First-principles data

crystal, symmetry, system, theory, result
InGa2AlSb4, Amm2, -1% biaxial strain in the (100) plane, r²SCAN, cell volume per atom 30.1 A^3/atom
Zr2CdC, P63/mmc, in the Zr2InC lattice, MS2, electronic density of states near the Fermi level (within about 0.2 eV) 0.688 states/eV per atom
B4P2BiSb, P-4m2, -, TPSS, formation enthalpy 0.28 eV per atom
RbKMg2As2, P4mm, -, MS2, calculated energy band gap 1.65 eV